Simulation summary

Q: What does r2SCAN meta-GGA give for He_{i} in tungsten in Pm-3n (another low site, He next to 4 W, 1.79 Å from the nearest ideal W site)?
A: The energy quantum of the softest of the three localised helium vibrations with the host held fixed is 56 meV, the He vibrational energy ħω (middle of three modes, frozen host lattice) is 56 meV and the highest He vibrational frequency ħω in the rigid-lattice approximation is 68 meV.

Q: What does PBEsol on r2SCAN geometries give for substitutional Fe on the In sublattice at an anti-phase boundary on (110) in indium phosphide in F-43m (after sliding sideways from the ideal structure, charge 0) (remark: not checked against measurements; the reference site may not be converged; the guest's magnetic state differs between sites)?
A: The E_seg at the site nearest the fault plane, negative for binding is -0.146 eV and the segregation energy to the near-fault site favored by r2SCAN, though not by this method, with negative values indicating binding is -0.058 eV.

Task: estimate the RPBE//rev-vdW-DF2 result for the reaction 5 TaI5(g) + 6 NH3(g) → Ta5N6(s) + 9 H2(g) + 25/2 I2(g) (remark: this method missed its lab check, putting depositions too far uphill).
Answer: electronic contribution to the reaction energy 11.29 eV, Gibbs free energy of reaction at 200 °C and 1 bar partial pressure of each gas 3.98 eV, Gibbs free energy of reaction at 300 °C and 1 bar partial pressure of each gas 2.90 eV and Gibbs free energy of reaction at 400 °C and 1 bar partial pressure of each gas 1.82 eV

Task: estimate the DD-PBE0 on r2SCAN geometries result for interstitial In in amorphous In2O3 (Fermi level at mid-gap) (remark: not checked against measurements; a learned potential made the glass).
Answer: equilibrium charge state 3 e